Simulation summary

Calculations on AlLaO₆SiSr (F4̄3m) (temperature: 600) with r2SCAN meta-GGA yield a lattice thermal conductivity along the most conductive direction at 600 K (BTE, r2SCAN) of 6.61 W/(m K), an average LTC at 600 K excluding isotope scattering, from r2SCAN Boltzmann transport calculations of 6.62 W/(m K), a four-phonon scattering fraction for heat-carrying modes at 600 K from the Boltzmann transport equation with r2SCAN of 10.0 %, a phonon mean free path at which the normalized cumulative κL reaches 0.5 (BTE with r2SCAN, T = 600 K) of 9.3 nm, a κ_lat along the a axis at 600 K from the phonon Boltzmann equation in r2SCAN of 6.61 W/(m K) and a lattice thermal cond. κ_latt ∥ b (T = 600 K, r2SCAN, Boltzmann eq.) of 6.61 W/(m K).
With r2SCAN meta-GGA, we obtain for Cs₈Ta₆O₁₉ (cesium hexatantalate) (I4/m) (temperature: 600) a lattice thermal conductivity along the most conductive direction at 600 K (BTE, r2SCAN) of 0.43 W/(m K), an average LTC at 600 K excluding isotope scattering, from r2SCAN Boltzmann transport calculations of 0.41 W/(m K), a four-phonon scattering fraction for heat-carrying modes at 600 K from the Boltzmann transport equation with r2SCAN of 24.0 %, a phonon mean free path at which the normalized cumulative κL reaches 0.5 (BTE with r2SCAN, T = 600 K) of 3.1 nm, a κ_lat along the a axis at 600 K from the phonon Boltzmann equation in r2SCAN of 0.39 W/(m K) and a lattice thermal cond. κ_latt ∥ b (T = 600 K, r2SCAN, Boltzmann eq.) of 0.39 W/(m K).